| formula | symmetry | functional | result |
|---|---|---|---|
| C12H24N3O12Tb | R3 | r²SCAN+rVV10 | average QTAIM atomic volume of N 13.1 Å³; average QTAIM atomic volume of H 4.5 Å³; average QTAIM atomic volume of Tb 13.2 Å³; average QTAIM atomic volume of C 6.9 Å³; average QTAIM atomic volume of O 15.8 Å³ |
| RhPtZnGa | Pmmm | r²SCAN | average QTAIM atomic volume of Rh 16.1 Å³; average QTAIM atomic volume of Pt 18.5 Å³; average QTAIM atomic volume of Zn 10.1 Å³; average QTAIM atomic volume of Ga 10.8 Å³ |
| C8H6N2O3S | P212121 | r²SCAN+rVV10 | average QTAIM atomic volume of C 10.2 Å³; average QTAIM atomic volume of H 5.5 Å³; average QTAIM atomic volume of O 16.2 Å³; average QTAIM atomic volume of N 13.9 Å³; average QTAIM atomic volume of S 14.2 Å³ |
| CdHf(PO4)2 | C2/m | r²SCAN | average QTAIM atomic volume of Cd 15.4 Å³; average QTAIM atomic volume of Hf 9.9 Å³; average QTAIM atomic volume of P 2.8 Å³; average QTAIM atomic volume of O 15.5 Å³ |